Computed values

compound & symmetry & method & remark & mixing energy relative to In₂Ga₂P₃As and In₂Al₂P₃As in the Cmm2 structure [meV/atom] \\
\hline
GaAlIn₂P₃As & Cm & revPBE & doubtful: it includes the strain energy of another functional's geometry & 0.998 \\